Computed values

| formula | system | theory | remark | result |
|---|---|---|---|---|
| CCHCHCHC adsorbed on Si-terminated Mo3Si(110) | - | r2SCAN+rVV10//rev-vdW-DF2 | the same calculation in rev-vdW-DF2 missed its lab check | ΔEf [CH4(g)/H2(g) reference] 6.95 eV |
| clean W(110) surface | Hf(NO3)4 adsorbed on a full inhibitor layer of butanethiol (bound by BuSH → C4H9* + S* + ½ H2; 2.7 per nm²), 1.48 nm² cell | optB88-vdW//r2SCAN+rVV10 | not checked against measurements; its electronic state is in doubt; the adsorbed precursor is ionized, so this holds only at about one per cell | molecular adsorption energy (negative if bound) -1.23 eV |
| the reaction cyclo[CH(O)CHCHCHCH]* → CHCHCHCHCHO* on Mo(110) | - | r2SCAN+rVV10//rev-vdW-DF2 | the same calculation in rev-vdW-DF2 missed its lab check | intrinsic activation energy of the surface step, from the adsorbed reactant 0.61 eV |
| the reaction SiHN(CH3)2* → N(CH3)2* + SiH* on Si-terminated TaSi2(10-12) | - | harmonic transition-state theory on r2SCAN+rVV10//rev-vdW-DF2 | the same calculation in rev-vdW-DF2 missed its lab check on barriers | log10 of the forward rate constant in s⁻¹ at 200 °C 9.8; log10 of the forward rate constant in s⁻¹ at 300 °C 10.4; log10 of the forward rate constant in s⁻¹ at 400 °C 10.8; 300 °C reverse rate constant per site at unit coverages, log10(k/s⁻¹) 7.2 |
| aqueous conversion of [Ru(HO2)2(OH)2(H2O)2] (octahedral, triplet, ligand bound by 2 O, protonated at O ×2) to [Ru(HO2)2(OH)2(H2O)2] (octahedral, singlet, ligand bound by 2 O, protonated at O ×2) | ligand, in any protonation state: peroxide | ωB97M-V/SMD//B3LYP-D4 with no outer waters | not checked against measurements | standard Gibbs free energy change at 25 °C 8.9 kJ mol⁻¹ |
| amorphous Al2O3 film surface with an areal OH density of 7.2/nm² | MoO2Cl2 adsorbed on a full inhibitor layer of 1,3-diisopropylimidazol-2-ylidene (bound by IiPr → IiPr*; 0.9 per nm²), 1.11 nm² cell | r2SCAN+rVV10 | one patch of a glass that a learned potential made; the slab has a lower form | nearest-neighbour distance from the molecule's Cl to surface H 2.26 Å; nearest-neighbour distance from the molecule's O to surface H 1.89 Å; nearest-neighbour distance from the molecule's Mo to surface O 2.07 Å; vertical distance of the precursor's Mo above the undisturbed layer's highest heavy atom -1.6 Å; Bader charge of the adsorbate -0.20 e |
| wurtzite ZnO with Mg on 16.7% of the cation sites | (0001) film at +1% biaxial strain, one quasi-random Zn40Mg8O48 cell | r2SCAN | the same calculation in r2SCAN+rVV10 missed its lab check | optical dielectric constant normal to the c-axis 3.95; optical dielectric constant along the c-axis 3.99 |
| Al-doped rutile TiO2 with 2 Al replacing Ti and 1 O vacancy per 16 formula units | lowest arrangement found, (101) film strained 50% of the way to the lattice of SnO2, space group P1 | LDA | not checked against measurements; the rutile cell can't hold a distortion that may lower it; for one orientation of the dopants | energy of the strained cell relative to the stress-free cell 39.1 meV per formula unit; mean in-plane stress (positive for tension) 7.6 GPa; in-plane epitaxial strain applied through basal lattice constant a (positive for tension) 2.08 %; in-plane strain imposed via lattice parameter c (positive = tensile) 4.80 % |
| gaseous HO2 | name: hydroperoxyl radical | binary-encounter-Bethe (BEB) theory on Hartree-Fock orbitals with an ωB97M-V threshold | not checked against measurements | electron-impact TICS at 12 eV 0.0125 Å²; electron-impact TICS at 15 eV 0.126 Å²; electron-impact TICS at 20 eV 0.531 Å²; electron-impact TICS at 30 eV 1.47 Å²; electron-impact TICS at 50 eV 2.53 Å²; electron-impact TICS at 70 eV 2.96 Å² |
| aqueous conversion of [Sn(C6H4O2)(H2O)2] (distorted seesaw, singlet, ligand bound by 2 phenolic O) to [Sn(C6H4O2)] (bent, singlet, ligand bound by 2 phenolic O) | balanced by liquid water; ligand, in any protonation state: catecholate | ωB97M-V/SMD//B3LYP-D4 with no outer waters | not checked against measurements | standard Gibbs free energy change at 25 °C 11.1 kJ mol⁻¹ |
| Ru(CH3C(CH2)C(CH2)CH2)(CO)3 adsorbed on Ru/Si-terminated CsCl-type RuSi(110) | - | optB88-vdW//rev-vdW-DF2 | the same calculation in rev-vdW-DF2 missed its lab check | reaction energy to form it from solid ruthenium and gaseous CH4, H2O and H2 9.26 eV |
| H at the coincidence interface of Rh(111) with β-Si3N4(0001) | one solute atom per 1.56 nm², matched at 25:3 surface cells, rotated by 30°, Si3N4 strained by 2% and 2% | r2SCAN | this method missed its lab check; an idealized interface, with no sites tried inside the Si3N4; the host has moments that may be an artifact; includes a transfer of charge that parted faces wouldn't have | Rice-Wang change in work of separation per solute atom, solute on the Si3N4 fracture surface (negative if embrittling) -0.60 eV; solute effect on work of separation, ΔW_sep per unit area, solute on the Si3N4 cleavage surface -0.06 J m⁻² |